Calculations on TiCu2Al (space group F-43m) (on the lattice of TiCu2Ga) with DFT (PBEsol) yield an electron-phonon resistivity at 300 K of 29.9 uOhm cm. With LAK, we obtain for tetragonal CdPb2SeTe2 (space group I-4m2) (remark: doubtful: it includes the strain energy of another functional's geometry) a ΔEf of -0.47 eV atom⁻¹. With DFT (PBEsol), we obtain for tetragonal Ag2Ru5 (space group I4/mmm) a frequency of the lowest Γ-point optical mode (negative values denote imaginary frequencies) of 74.22 cm⁻¹. Calculations on orthorhombic Ti4TaV3Mn2 (space group Amm2) with PET-OMAD-S (machine-learned potential) yield a cell volume per atom of 14.0 Å³ per atom. With DFT (PBEsol), we obtain for CdPbC4N4S4 (space group C2) a Debye temperature from elastic wave velocities of 152.3 K. Calculations on Al4NPAs2 (space group P-42m) (-2% biaxial strain in the (001) plane) with hybrid DFT (HSE06) yield a cell volume per atom of 18.0 Å³ per atom. Calculations on hexagonal HfZrSi (space group P6_3/mmc) with BEEF-vdW yield a DOS near EF (about ±0.2 eV) of 0.399 states/eV per atom. With hybrid DFT (HSE06), we obtain for tetragonal Zr2As (space group I4/mmm) (at 4 GPa) a cell volume per atom of 18.9 Å³ per atom. Calculations on hexagonal VCrIr3Fe3 (space group P-6m2) with DFT (PBEsol) (remark: doubtful: two programs disagree under PBEsol) yield a total magnetic moment per atom of 0.22 μB/atom. Calculations on tetragonal ZrSi4C5 (space group I-4) with vdW-DF3-opt1 yield a ΔEf of -0.14 eV atom⁻¹. Calculations on trigonal ordered Ba0.5Sr0.5CuAs (space group P-3m1) with MACE-MPA-0 (machine-learned potential) yield a second-order elastic constant C44 of 32.37 GPa, a Hill-averaged Poisson ratio of 0.215, a vL (polycrystal) of 4.117 km s⁻¹, a vt (polycrystal) of 2.482 km s⁻¹ and a Debye temperature from elastic wave velocities of 282.4 K. With BLYP, we obtain for trigonal SrSn2Te3 (space group P-3m1) a ΔEf of -0.84 eV atom⁻¹. Calculations on Ag3PdNi (space group P2/m) (at 8 GPa) with DFT (r2SCAN) (remark: doubtful) yield a frequency of the lowest Γ-point optical mode (negative values denote imaginary frequencies) of 25.33 cm⁻¹. Calculations on monoclinic CdTa2O6 (space group C2/m) with DFT (PBEsol) yield a bulk modulus B of 116 GPa. With DFT (PBEsol), we obtain for Sc2TiInO (space group P4/mmm) (on the lattice of Sc2TiAlO) a DOS near EF (about ±0.2 eV) of 0.756 states/eV per atom, a degree of spin polarisation around EF of -2.77 % and a largest on-site spin moment of 0.081 μ_B. With hybrid DFT (HSE06), we obtain for BaSrAlNbO6 (space group F-43m) (remark: doubtful: it includes the strain energy of another functional's geometry) an excess enthalpy over a mechanical mixture of Fm-3m Sr2AlNbO6 and Fm-3m Ba2AlNbO6 of 8.354 meV/atom. Calculations on orthorhombic ordered SrPtSi2.5Ge0.5 (space group Amm2) with SevenNet-l3i5 (machine-learned potential) yield a Hill-averaged shear modulus GH of 26.90 GPa, a VRH Young's modulus of 73.46 GPa, a maximum phonon frequency at Γ (simulation cell) of 387.8 cm⁻¹, an excess enthalpy over a mechanical mixture of I4mm SrPtGe3 and I4mm SrPtSi3 of -10.96 meV/atom, a Hill-averaged Poisson ratio of 0.366 and a vL (polycrystal) of 4.350 km s⁻¹. Calculations on orthorhombic Zn4Al (space group Cmmm) (lattice parameters set to Au4Al values) with hybrid DFT (HSE06) yield a calculated bandgap energy of 0.00 eV. With DFT (PBEsol), we obtain for monoclinic Ba4Sr2Te3S3 (space group Cm) a hole eff. mass (directional harmonic avg.) of 0.427 m0, a Hill-averaged shear modulus GH of 21.99 GPa, a VRH Young's modulus of 55.23 GPa, a maximum phonon frequency at Γ (simulation cell) of 194.9 cm⁻¹, an excess enthalpy over a mechanical mixture of P-3m1 Ba2SrS3 and P-3m1 Ba2SrTe3 of 57.41 meV/atom and a Hill-averaged Poisson ratio of 0.256. With PET-OMAD-S (machine-learned potential), we obtain for orthorhombic ordered NbAs0.5P0.5 (space group Pmc2_1) a cell volume per atom of 16.7 Å³ per atom. Calculations on tetragonal YSc2InN4 (space group I4/mmm) with PBEsol on HSE06 bands with spin–orbit coupling (remark: doubtful) yield a μn (∥ c, T = 300 K) of 51.60 cm² V⁻¹ s⁻¹. With DFT (r2SCAN), we obtain for LiAgGeO3 (space group P212121) a hole eff. mass (directional harmonic avg.) of 2.786 m0 and a maximum phonon frequency at Γ (simulation cell) of 817.9 cm⁻¹. With DFT (PBEsol), we obtain for KNa2CuO2 (space group I4/mmm) a cell volume per atom of 16.2 Å³ per atom. With DFT (r2SCAN), we obtain for rhombohedral ordered Ga0.2Al0.8P0.6As0.4 (space group R3m) a ΔEf of -0.66 eV atom⁻¹.